Within r²SCAN+rVV10, a shorted capacitor of wurtzite Zn0.67Mg0.33O (0001) between Zr(0001) electrodes (8 cation planes thick, ordered alloy with zigzag chains of the rarer cation, hcp Zr strained to fit the film, single domain, at the interface that the polarization points toward) (remark: not checked against measurements; an interface reacted; the film reconstructed here) is found to have an areal density of O(film)–Zr(electrode) contacts of 55.1 per nm², a minimum distance between O in the film and Zr in the electrode of 2.07 Å, a mean separation of film O and electrode Zr atoms in contact across the interface of 2.26 Å, an areal density of Zn(film)–Zr(electrode) contacts of 22.0 per nm², a minimum distance between Zn in the film and Zr in the electrode of 2.78 Å and a mean separation of film Zn and electrode Zr atoms in contact across the interface of 2.93 Å.